Calculated properties

1. gaseous MnO(OH)⁻, sextet, anion of: hydroxooxomanganese: ωB97X-D3(BJ) shortest distance from the central manganese atom to a ligand oxygen atom 1.712 Å, max. central atom-ligand distance d(Mn-O) 1.951 Å, ∠O–Mn–O 178 degrees